First-principles data

With DFT (r2SCAN), we obtain for Ba5SrO6 (C2/m) a G-modulus of 39 GPa and a Young's modulus of elasticity of 101 GPa.
With DFT (r2SCAN), we obtain for MgHfF6 (Fm-3m) a G-modulus of 41 GPa and a Young's modulus of elasticity of 105 GPa.
Calculations on AlC2Cr3 MAX phase with DFT (PBEsol) yield a G-modulus of 126 GPa and a Young's modulus of elasticity of 316 GPa.
Calculations on tetragonal BeHg3Se4 (#121) with r2SCAN+rVV10 yield a G-modulus of 19 GPa and a Young's modulus of elasticity of 51 GPa.